Calculated properties

the reaction Ru(CH3)F4* → RuF4* + CH3* on Ru(0001) was studied in optB88-vdW//rev-vdW-DF2 (remark: the same calculation in rev-vdW-DF2 missed its lab check; further bonds break past the saddle), where its activation barrier relative to the adsorbed reactant equals 0.29 eV.

the reaction Al(dmap)(CH3)* → Al(CH3)* + dmap* on Ni(111) (dmap: 1-dimethylamino-2-propoxide) was studied in rev-vdW-DF2 (remark: this method puts whole depositions too far uphill), where its reaction energy E_rxn, non-interacting separate adsorbates equals 0.32 eV.

Within r2SCAN, a free-standing 1.16 nm thick (100) film of Ir (Fm-3m) (6 atomic layers, with 6.7 H atoms/nm² adsorbed in an ordered layer on the top face) (remark: this method missed its lab check on elements' work functions) is found to have a mean work function φ (upper and lower surfaces) of 5.63 eV.

the elementary step SiClI* → SiI* + Cl* over the silicon-terminated (021) facet of C49-phase TiSi2 (axis convention a < c < b) was studied in harmonic transition-state theory on RPBE//rev-vdW-DF2 (remark: the saddle has no imaginary mode on a rigid slab; the surface itself rearranges), where its 200 °C forward rate constant, log10(k/s⁻¹) equals 7.8, its 300 °C forward rate constant, log10(k/s⁻¹) equals 8.6, its 400 °C forward rate constant, log10(k/s⁻¹) equals 9.1 and its base-10 logarithm of the per-site reverse rate constant in s⁻¹ at 300 °C and unit coverages equals 3.4.

Within ωB97X-D3(BJ), gaseous TaOF⁺ (doublet, cation of: fluorooxotantalum) is found to have a harmonic vibrational wavenumber (mode 1 of 3, in increasing order) of 275 cm^-1, a harmonic vibrational wavenumber (mode 2 of 3, in increasing order) of 766 cm^-1 and a harmonic vibrational wavenumber (mode 3 of 3, in increasing order) of 1119 cm^-1.

the gas-phase dissociative electron attachment e⁻ + LaCl → La + Cl⁻ was studied in ωB97M-V//ωB97X-D3(BJ) (remark: not checked against measurements; includes a large, rough spin-orbit shift; a ground state's spin is unsure; spin-contaminated; an atom's spin-orbit lowering may be too small), where its 0 K thermochemical threshold energy equals 1.52 eV.

Within ωB97M-V/C-PCM//B3LYP-D4, the aqueous reaction HOOCCOOH + Zn(OH)(OZn(OH)(H2O)2)(H2O)2 → Zn(OH)(OC(O)(C(O)(OH)))(H2O)2 + Zn(OH)2(H2O)2 (undissociated molecules at 1 mol/L in pure water, no explicit solvent) (remark: checked against only a few measurements) is found to have a Gibbs free energy change for the reaction at 25 °C of 18.4 kJ/mol.

An S atom (in a molecule with no bond to the surface; bonded to 3 O and C) of intact adsorbed MeSO3H on α-cristobalite SiO2(101) with 4.9 Q³ silanols/nm² (adsorbed at an areal density of 0.61/nm²) was studied in PBEsol ΔSCF on r²SCAN+rVV10 geometries (remark: its lab check passed, but had no case like this), where its S 2p3/2 core ionization energy (relative to the vacuum level of the surface with no adsorbate, calibrated using one experimental peak) equals 173.99 eV.